Crystal & Case & Theory & Remark & Segregation energy relative to the same defect in bulk TiSi₂ (negative = favourable) [eV] \\
\hline
diffusion of C on interstitial sites along the (011) twin boundary in TiSi₂ of C54 type & conventional cell with a the shortest and c the longest edge & DFT-PBEsol & not checked against measurements & -0.18 \\